Calculated properties

Q: What does TM give for orthorhombic AgNiY (Pmma)?
A: The volume is 19.4 Å³/atom.

Task: estimate the PBEsol result for cubic BiCu3Te4 (P-43m).
Answer: density of states within about 0.2 eV of the Fermi level 0.589 states/eV per atom